DFT results

Formula; System; Theory; Result
the product complex of the gas-phase protolysis Ni(CH2CHCH2)Cp + CH3OH → Ni(CH3O)Cp + CH3CHCH2; singlet; ωB97X-D3(BJ); "ΔS(298 K, 1 bar) relative to separated reactants -161.2 J/(mol K); q_Hirshfeld (first reactant fragment) 0.24 e"
encounter complex for gas-phase formation of Sn(N(CH3)2)Cl3 and SiH3Cl from SnCl4 and SiH3N(CH3)2 by ligand exchange; calculated as a singlet; ωB97X-D3(BJ); "ΔS(298 K, 1 bar) relative to separated reactants -182.9 J/(mol K); q_Hirshfeld (first reactant fragment) -0.19 e"
product complex of the gas-phase silylation Ni(CH2CHCH2)Cp + SiH2Cl2 → Ni(SiHCl2)Cp + CH3CHCH2; calculated as a singlet; ωB97X-D3(BJ); "ΔS(298 K, 1 bar) relative to separated reactants -171.3 J/(mol K); length of the additional C-Si bond between the two reactants 2.87 Å; C-Si Mayer bond order (extra bond between the reactants) 0.12; q_Hirshfeld (first reactant fragment) 0.09 e"
initial complex formed between ScCl3 and H2O2 in the gas phase before protolytic cleavage to Sc(OOH)Cl2 and HCl; calculated as a singlet; ωB97X-D3(BJ); "ΔS(298 K, 1 bar) relative to separated reactants -145.1 J/(mol K); q_Hirshfeld (first reactant fragment) -0.21 e"
an intermediate of the gas-phase ligand exchange TiI4 + BCl3 → TiClI3 + BCl2I; singlet, with both the old and the new bonds; ωB97X-D3(BJ); "ΔS(298 K, 1 bar) relative to separated reactants -152.1 J/(mol K); q_Hirshfeld (first reactant fragment) 0.16 e"
reactant complex of the gas-phase oxidative addition MoCp(CO)(NO) + SiH2Cl2 → Mo(SiH2Cl)CpCl(CO)(NO); calculated as a singlet; ωB97X-D3(BJ) (ωB97X-V for some structures); ΔS(298 K, 1 bar) relative to separated reactants -185.8 J/(mol K)
initial complex formed between Al(CH3)2Cl and N2H4 in the gas phase before protolytic cleavage to Al(NH2NH)(CH3)2 and HCl; calculated as a singlet; ωB97X-D3(BJ); "ΔS(298 K, 1 bar) relative to separated reactants -162.7 J/(mol K); q_Hirshfeld (first reactant fragment) -0.29 e"
the reactant complex of the gas-phase oxidative addition RhCp + H2O → RhHCp(OH); triplet; ωB97X-D3(BJ); "ΔS(298 K, 1 bar) relative to separated reactants -102.2 J/(mol K); q_Hirshfeld (first reactant fragment) -0.17 e; net unpaired spin population on the atoms from the first reactant 1.96"